- trigonal CaSn2Te3 in P-3m1, No. 164, (11-20) surface plane, 4.5 Å film: MACE-MPA-0 (machine-learned potential) surface energy γ 0.19 J m-2
- orthorhombic V3Mo in Cmcm, No. 63, (001) surface plane, 6.4 Å film: HSE (remark: doubtful: it includes the strain energy of another functional's geometry) surface energy γ 2.88 J m-2
- Pt2AgZn2 in P4/mbm, (100) surface, 3.7 Å film: PET-OMat-S (machine-learned potential) surface energy γ 1.30 J m-2
- hexagonal ScAgSn in P63mc, No. 186, (10-10) surface plane, 7.9 Å film: HSE (remark: doubtful: it includes the strain energy of another functional's geometry) surface energy γ 1.30 J m-2